Computed values

Calculations on interstitial H in the near-interface region of the Al2O3/In0.5Ga0.5As(110) system (0.3 Å into the amorphous Al2O3 from interface 2, the lower (110) face of In0.5Ga0.5As against Al2O3, bonded to 1 As at charge +1, bonded to 1 As at charge -1, Fermi level at the VBM of In0.5Ga0.5As, against H2 molecules) with DFT-r2SCAN (remark: one site in one model; not checked against measurements) yield a defect formation energy in charge state +1 of -0.20 eV and a defect formation energy in charge state 0 of 0.19 eV.
With DFT-r2SCAN, we obtain for N_O + H near the interface of amorphous Al2O3 on amorphous InGaZnO4 (in the amorphous InGaZnO4, 0.2 Å away from interface 1) (remark: one site in one model; not checked against measurements) a hydrogen binding energy (positive when bound, relative to the free atom) for a charge-conserving reaction at q = 0 of 4.34 eV and a binding energy Eb referenced to an isolated H atom, positive for a bound state, for the Fermi level at the conduction band minimum of amorphous InGaZnO4 of 4.20 eV.
Calculations on an O atom (bonded to 2 In, 1 Ga and 1 Zn; 2.75 Å from the defect) at an O vacancy holding one H (charge +1; as H on metal; the missing O was bonded to 1 In and 2 Zn; nearest metals Zn at 1.9 Å, In at 1.9 Å, Zn at 1.9 Å, Ga at 3.5 Å and Ga at 3.7 Å) in amorphous multicomponent oxide with In, Ga and Zn cations in a mole ratio of 1:2:1 with DFT-r2SCAN (remark: such values missed their lab check; a learned potential made the glass; includes a lasting rearrangement of the glass) yield an oxygen-17 quadrupolar coupling C_Q of -1.70 MHz and a η (EFG) of 0.60.
With DFT-r2SCAN, we obtain for an extra Rh atom in amorphous Sc2O3 (charge +3, Fermi level at mid-gap, mean over cells' lowest sites) (remark: not checked against measurements; a learned potential made the glass) an incorporation energy with respect to bulk Rh of 2.91 eV and a solution energy with a gas-phase Rh atom as reference of -2.49 eV.